## Mg2CoMo2O5 in C2/m, No. 12
r2SCAN+U results
ρ: 6.20 g/cm³
decomposition energy (negative if stable): 428 meV/atom
DOS(EF): 0.08 per eV per atom

## NaGaI4 in I-4
r2SCAN+rVV10 results
ρ: 3.83 g/cm³
decomposition energy (negative if stable): 40 meV/atom
atomisation energy per atom: 2.50 eV per atom

## Li2CS3 in C2/c, No. 15
DFT-r2SCAN results
ρ: 1.72 g/cm³
decomposition energy (negative if stable): 171 meV/atom
atomisation energy per atom: 3.86 eV per atom

## Ac3As in P-6m2, No. 187
DFT-r2SCAN results
ρ: 7.54 g/cm³
decomposition energy (negative if stable): 214 meV/atom
atomisation energy per atom: 4.05 eV per atom
DOS(EF): 0.68 per eV per atom